| formula | theory | Frohlich constant for electrons | conduction-band polaron binding energy [meV] | polaron mass for electrons [m_e] | dimensionless Fröhlich hole–phonon coupling constant | polaronic binding energy of a hole [meV] | h⁺ polaron eff. mass [m_e] |
|---|---|---|---|---|---|---|---|
| 6R-PbI2 | r2SCAN+rVV10 and r2SCAN | 2.27 | 30 | 0.65 | 3.68 | 51 | 2.4 |